DFT results

formula & case & functional & remark & result \\
\hline
amorphous Si$_3$N$_4$ with 4.3 NH$_2$ and 4.3 NH per 100 Å² of surface & MoO2Cl2 adsorbed on a full inhibitor layer of benzoic acid (bound by PhCOOH + NH2* → C7H5O2* + NH3; 4.3 per nm²), 1.16 nm² cell & transition-state theory on optB88-vdW//r2SCAN+rVV10 & not checked against measurements; one patch of a glass that a learned potential made; the slab has a lower form; with estimated vibrations & log10[k$_{des}$,mol (s⁻¹)] at 250 °C 12.9 \\
clean Ru(0001) & MoO2Cl2 adsorbed on a full inhibitor layer of 3-hexyne (bound by hexyne → C6H9* + ½ H2; 3.2 per nm²), less one molecule per cell,, 1.57 nm² cell & transition-state theory on optB88-vdW//r2SCAN+rVV10 & not checked against measurements; with estimated vibrations & log10[k$_{des}$,mol (s⁻¹)] at 250 °C 11.7; log10[k$_{des}$,mol (s⁻¹)] at 400 °C 12.8 \\
Si0.5Ge0.5(100)-(2×1), with one H on each dimer atom & Si2H6 adsorbed, 1.22 nm² cell & transition-state theory on r2SCAN+rVV10 & not checked against measurements; one random arrangement of the alloy & log10[k$_{des}$,mol (s⁻¹)] at 150 °C 12.6 \\
amorphous Al2O3 with 7.2 OH per nm² & tricarbonyl(trimethylenemethane)ruthenium adsorbed on a full inhibitor layer of acetylacetone (enol) (bound by Hacac + OH* → C5H7O2* + H2O; 3.6 per nm²), 1.11 nm² cell & transition-state theory on HSE06-D3(BJ)//r2SCAN+rVV10 & not checked against measurements; one patch of a glass that a learned potential made; the slab has a lower form; with estimated vibrations & log10[k$_{des}$,mol (s⁻¹)] at 150 °C 12.0 \\
clean W(110) & (cyclopentadienyl)tris(dimethylamido)hafnium adsorbed on a full inhibitor layer of 1-hexyne (bound by BuCCH → C6H9* + ½ H2; 5.4 per nm²), 1.48 nm² cell & transition-state theory on r2SCAN+rVV10 & not checked against measurements; with estimated vibrations & log10[k$_{des}$,mol (s⁻¹)] at 150 °C 12.8 \\
methylated a-SiO$_2$ (SiOCH model) with 2.8 Si-CH$_3$ and 1.4 OH per nm² & H2 adsorbed on a full inhibitor layer of bis(dimethylamino)dimethylsilane (bound by SiMe2(NMe2)2 + H* → SiC4H12N* + C2H7N; 0.7 per nm²), 1.45 nm² cell & transition-state theory on HSE06-D3(BJ)//r2SCAN+rVV10 & r2SCAN+rVV10 missed its lab check on layers' densities and losses; one patch of a glass that a learned potential made; the slab may have a lower form & log10[k$_{des}$,mol (s⁻¹)] at 150 °C 12.6; log10[k$_{des}$,mol (s⁻¹)] at 250 °C 12.6; log10[k$_{des}$,mol (s⁻¹)] at 350 °C 12.6; log10[k$_{des}$,mol (s⁻¹)] at 450 °C 12.5 \\
clean Mo(110) & tetrakis(dimethylamido)hafnium adsorbed on a full inhibitor layer of 3-hexyne (bound by hexyne → C6H9* + ½ H2; 3.3 per nm²), less one molecule per cell,, 1.54 nm² cell & transition-state theory on rev-vdW-DF2//r2SCAN+rVV10 & not checked against measurements; with estimated vibrations & log10[k$_{des}$,mol (s⁻¹)] at 150 °C 11.9 \\
clean Cu(111) & Si2Cl6 adsorbed, 0.88 nm² cell & transition-state theory on rev-vdW-DF2//r2SCAN+rVV10 & this method missed its lab check on desorption; a lower, reacted state exists & log10[k$_{des}$,mol (s⁻¹)] at 150 °C 12.5 \\
a-HfO$_2$ with a surface OH coverage of 6.7 per nm² & MoCl5 adsorbed on a full inhibitor layer of butylphosphonic acid (bound by BuPO3H2 + OH* → PC4H10O3* + H2O; 3.3 per nm²), 1.19 nm² cell & transition-state theory on rev-vdW-DF2//r2SCAN+rVV10 & not checked against measurements; one patch of a glass that a learned potential made; the adsorbed precursor has a lower state, perhaps behind a barrier; with estimated vibrations & log10[k$_{des}$,mol (s⁻¹)] at 250 °C 12.9 \\
a-Ta$_2$O$_5$ with a surface OH coverage of 4.7 per nm² & tetrakis(dimethylamido)hafnium adsorbed on a full inhibitor layer of acetylacetone (enol) (bound by Hacac + OH* → C5H7O2* + H2O; 3.1 per nm²), 1.27 nm² cell & transition-state theory on rev-vdW-DF2//r2SCAN+rVV10 & not checked against measurements; one patch of a glass that a learned potential made; the slab has a lower form; with estimated vibrations & log10[k$_{des}$,mol (s⁻¹)] at 150 °C 11.6 \\
Ge(100)-(2×1) with two H per dimer, one on each dimer atom & (dimethylamino)trimethylsilane adsorbed, 1.28 nm² cell & transition-state theory on HSE06-D3(BJ)//r2SCAN+rVV10 & not checked against measurements & log10[k$_{des}$,mol (s⁻¹)] at 150 °C 11.0; log10[k$_{des}$,mol (s⁻¹)] at 250 °C 12.2; log10[k$_{des}$,mol (s⁻¹)] at 350 °C 12.9 \\
a-InGaZnO$_4$ with a surface OH coverage of 6.9 per nm² & tetrakis(dimethylamido)hafnium adsorbed on a full inhibitor layer of butanethiol (bound by BuSH + OH* → C4H9S* + H2O; 5.2 per nm²), less one molecule per cell,, 1.16 nm² cell & transition-state theory on optB88-vdW//r2SCAN+rVV10 & not checked against measurements; one patch of a glass that a learned potential made; the slab has a lower form; with estimated vibrations & log10[k$_{des}$,mol (s⁻¹)] at 150 °C 9.7; log10[k$_{des}$,mol (s⁻¹)] at 250 °C 11.5; log10[k$_{des}$,mol (s⁻¹)] at 350 °C 12.7 \\
a-TiO$_2$ with a surface OH coverage of 4.1 per nm² & tetrakis(dimethylamido)titanium adsorbed on a full inhibitor layer of (dimethylamino)trimethylsilane (bound by SiMe3(NMe2) + H* → SiC3H9* + C2H7N; 3.4 per nm²), 1.46 nm² cell & transition-state theory on HSE06-D3(BJ)//r2SCAN+rVV10 & not checked against measurements; one patch of a glass that a learned potential made; with estimated vibrations & log10[k$_{des}$,mol (s⁻¹)] at 150 °C 11.7 \\
monoclinic ZrO$_2$($\bar{1}$11), hydroxylated (4.5 bridging OH per nm²) & tetrakis(dimethylamido)hafnium adsorbed on a full inhibitor layer of (dimethylamino)trimethylsilane (bound by SiMe3(NMe2) + H* → SiC3H9* + C2H7N; 3.0 per nm²), 1.33 nm² cell & transition-state theory on r2SCAN+rVV10 & not checked against measurements; with estimated vibrations & log10[k$_{des}$,mol (s⁻¹)] at 150 °C 12.1 \\
TiN(111), with a full layer of O in the places of the next N, and H on one O in three, carrying the product of O-H* + RuCp2 → O-Ru(C5H5)* + CpH & H2 adsorbed, 0.93 nm² cell & transition-state theory on rev-vdW-DF2//r2SCAN+rVV10 & not checked against measurements & log10[k$_{des}$,mol (s⁻¹)] at 250 °C 13.0; log10[k$_{des}$,mol (s⁻¹)] at 350 °C 13.0; log10[k$_{des}$,mol (s⁻¹)] at 450 °C 13.0 \\
amorphous MoO3 with 4.1 OH per nm² (a model of molybdenum's native oxide) & tricarbonyl(trimethylenemethane)ruthenium adsorbed on a full inhibitor layer of (dimethylamino)trimethylsilane (bound by SiMe3(NMe2) + H* → SiC3H9* + C2H7N; 2.7 per nm²), 1.46 nm² cell & transition-state theory on HSE06-D3(BJ)//r2SCAN+rVV10 & not checked against measurements; one patch of a glass that a learned potential made; with estimated vibrations & log10[k$_{des}$,mol (s⁻¹)] at 150 °C 12.7 \\